compound, system, functional, remark, result
p(2×2)-reconstructed clean Si(100) with buckled dimers, "one impact of a neutral 75 eV Ar atom, incident along the normal, aimed at a point 0.1 Å from the highest Si atom, on a line that passes 0.10 Å from Si at the top and 1.82 Å from Si 1.4 Å below the top, slab at 0 K, depths below the host's highest atom, negative above it", r²SCAN molecular dynamics, "one trajectory, not a mean", distance from the projectile to its nearest atom (at 25.6 fs) 2.59 Å; distance from the projectile to its nearest atom (at 48.5 fs) 2.59 Å; distance from the projectile to its nearest atom (at 123 fs) 3.19 Å; distance from the projectile to its nearest atom (at 207 fs) 3.23 Å; distance from the projectile to its nearest atom (at 276 fs) 3.46 Å; distance from the projectile to its nearest atom (at 333 fs) 3.65 Å
(0001)-oriented graphite, "one impact of a neutral 42 eV Ar atom, incident along the normal, aimed at a point 0.1 Å from the highest C atom, on a line that passes 0.10 Å from C at the top and 1.36 Å from C at the top, slab at 0 K, depths below the host's highest atom, negative above it", r²SCAN molecular dynamics, "one trajectory, not a mean", distance from the projectile to its nearest atom (at 59 fs) 1.87 Å; distance from the projectile to its nearest atom (at 74.6 fs) 2.39 Å; distance from the projectile to its nearest atom (at 84.2 fs) 3.06 Å; distance from the projectile to its nearest atom (at 94.1 fs) 3.65 Å
bare W(100) slab, "one impact of a neutral 8 eV He atom, incident along the normal, on a line that passes 1.36 Å from W at the top and 1.23 Å from W 1.5 Å below the top, slab at 0 K, depths below the host's highest atom, negative above it", r²SCAN molecular dynamics, "one trajectory, not a mean", distance from the projectile to its nearest atom (at 0.7 fs) 3.50 Å; distance from the projectile to its nearest atom (at 4 fs) 2.91 Å; distance from the projectile to its nearest atom (at 7.3 fs) 2.35 Å; distance from the projectile to its nearest atom (at 10.8 fs) 1.86 Å; distance from the projectile to its nearest atom (at 14.6 fs) 1.53 Å; distance from the projectile to its nearest atom (at 19.1 fs) 1.70 Å